Calculated properties

Compound; Symmetry; Theory; Remark; Result
Ni3Cu; P6_3/mmc, no. 194; r2SCAN meta-GGA; -; "field gradient Vzz (Ni) 0.16 ×10²¹ V/m²; field gradient's asymmetry (Ni) 0.95; quadrupole coupling size (Ni) 0.625 MHz; highest NQR line (Ni) 0.356 MHz; field gradient Vzz (Cu) -1.07 ×10²¹ V/m²; field gradient's asymmetry (Cu) 0.00"
C8H10Cl2MnN4O2; C2/c; r²SCAN+rVV10; -; mean electron effective mass 7.20 m_e
BaFeCd2H8; P-3m1, no. 164; r2SCAN meta-GGA; -; volume 11.0 Å³/atom
Mg3IrO6; R-3, no. 148; r2SCAN meta-GGA; -; "electron mass (in the ab plane) 2.5 m_e; electron mass (along c) 2.3 m_e"
SrPd2InGe; P4/nmm; r2SCAN meta-GGA; -; "shear modulus 25.2 GPa; Young's modulus 68.8 GPa; Poisson ratio 0.37; density 7.61 g/cm³; hydrostatic bulk modulus 84.1 GPa; universal anisotropy index 0.69"
Au3In2; P-3m1; r2SCAN meta-GGA; -; "plasma frequency 6.92 eV; rms Fermi velocity 12.1 ×10⁵ m/s; resistivity times mean free path 12.7 ×10⁻¹⁶ Ω m²; lowest plasma frequency 6.31 eV; highest plasma frequency 7.20 eV; resistivity times mean free path along best axis 11.8 ×10⁻¹⁶ Ω m²"
BaErCuSe3; Cmcm; r²SCAN+rVV10 shifted to the HSE06 gap; 4f levels left out; "calculated onset above band gap 0.76 eV; onset of direct absorption at 10 per μm 3.64 eV; direct absorption at 589 nm 0.022 per μm; efficiency of an ideal solar cell 0.5 μm thick by direct absorption 9.1 %"
Ba3SrZn8; P3m1, no. 156; r2SCAN meta-GGA; -; "shear modulus 18.6 GPa; Young's modulus 47.1 GPa; Poisson ratio 0.27; density 5.81 g/cm³; hydrostatic bulk modulus 32.4 GPa; universal anisotropy index 0.44"